DFT results

P-31m BaSb2O6(10-11)/P3221 SiO2(10-10) by r2SCAN+rVV10 with HSE06 band edges → valence offset (film less substrate) 0.127 eV, conduction offset (film less substrate) -2.87 eV
R-3m KPrTe2(10-14)/F-43m InP(110) by r2SCAN+rVV10 with HSE06 band edges (remark: 4f levels left out) → valence offset (film less substrate) 0.0890 eV, conduction offset (film less substrate) 0.308 eV
alpha-BiTaO4 by r2SCAN meta-GGA → smallest cell that fits Ge(001) within 2% 225 Å², strain at the best simple match to Ge(001) 3.9 %
Fm-3m TiN(100)/R-3m Bi2Se3(0001) by r2SCAN+rVV10 (remark: this method failed a lab check: work of separation) → work of separation 0.663 J/m²
Fd-3m La2Zr2O7(110) on Cc Cu2GeSe3(010) by r2SCAN+rVV10 → work of separation 0.831 J/m², shortest distance across 1.79 Å, interface dipole -1.11 eV
Pbca PdS2(001) on Pm-3m BaSnO3(110) by r2SCAN+rVV10 → work of separation 0.417 J/m², shortest distance across 1.59 Å, interface dipole 0.314 eV
InAs1−xPx (x = 0.625)/ZnxCd1−xSe (x = 0.1875) interface on GaSb(110) by HSE06+SOC → hole barrier from the first layer into the second 0.648 eV, theoretical first layer's gap 0.579 eV, theoretical second layer's gap 1.40 eV
Cmcm ZrSi2(021)/F-43m ZnSe(110) by r2SCAN+rVV10 → shortest distance across 2.35 Å, interface dipole 0.484 eV
single-layer ZrNCl on a Td-MoTe2 electrode by r2SCAN+rVV10 → unrelaxed work of separation 0.250 J/m², spacing 3.20 Å, work function of the contact 4.77 eV, change of vacuum level on adding the sheet 0.0317 eV
Cmcm SrSn(010) on I4/mmm Li2CN2(101) by r2SCAN+rVV10 with HSE06 band edges (remark: this method failed a lab check: a barrier's change between two metals on one substrate) → electron barrier 0.571 eV, hole barrier 4.35 eV
HfSSe/MoSeTe heterobilayer by r2SCAN+rVV10 with HSE06 band edges (remark: unreliable, as it has next to no gap) → electron barrier from the lower sheet into the upper -1.28 eV
P-3m1 MgBe2N2(10-11)/Fd-3m Ge(100), coincidence cell 3 by r2SCAN+rVV10 → work of separation 0.516 J/m², shortest distance across 2.67 Å, interface dipole -0.920 eV
P63/mmc YSF(0001)/Pnma Ca3AsN(110) by r2SCAN+rVV10 with HSE06 band edges → valence offset (film less substrate) -3.16 eV, conduction offset (film less substrate) -1.26 eV
P63/mmc Co(0001) deposited on F-43m CdSe(110) by r2SCAN+rVV10 with HSE06 band edges (remark: this method failed a lab check: a barrier's change between two metals on one substrate) → electron barrier -0.338 eV, hole barrier 1.73 eV
a-Al2O3–NbTl interface by r2SCAN meta-GGA (remark: a learned potential made the glass) → work function of the parted electrode 3.76 eV, unrelaxed work of separation 0.475 J/m²
I4/mmm Pt2Si(100)/I-4 Cu2ZnSnSe4(100) by r2SCAN+rVV10 → shortest distance across 2.32 Å, interface dipole 0.573 eV
β-(AlxIn1−x)2O3 (x = 0.75)/β-AlInxGa1−xO3 (x = 0.5) interface on β-Ga2O3(010) by a dielectric-dependent hybrid+SOC (remark: this method failed a lab check: barrier for holes) → hole barrier from the first layer into the second -0.175 eV
Fm-3m MgO(100)/I41/amd BaCu2O2(001), coincidence cell 2 by r2SCAN+rVV10 with HSE06 band edges → valence offset (film less substrate) -1.02 eV, conduction offset (film less substrate) 3.09 eV
P63/mmc Ti2AlC(0001)/F-43m SiC(110), coincidence cell 3 by r2SCAN+rVV10 (remark: this method failed a lab check: work of separation) → work of separation 4.50 J/m²
P-3m1 BaMg2P2(10-11)/I-42d CuGaSe2(103) by r2SCAN+rVV10 → work of separation 0.727 J/m², shortest distance across 2.22 Å, interface dipole -1.59 eV
P-3m1 Sc2C(0001) deposited on I41/amd BaCu2O2(100) by r2SCAN+rVV10 with HSE06 band edges (remark: this method failed a lab check: a barrier's change between two metals on one substrate) → electron barrier 0.191 eV, hole barrier 2.39 eV
P-3m1 HfTe2(0001)/Fd-3m LaRh2(111) by r2SCAN+rVV10 → work of separation 1.49 J/m², shortest distance across 2.49 Å, contact potential 1.91 eV
Fm-3m Na2S(110) on P-62m CaP(10-10) by r2SCAN+rVV10 → work of separation 0.973 J/m², shortest distance across 2.74 Å, interface dipole -0.324 eV
Im-3m Ta(100)/Fm-3m SrO(100) by r2SCAN+rVV10 → shortest distance across 2.19 Å, interface dipole 3.52 eV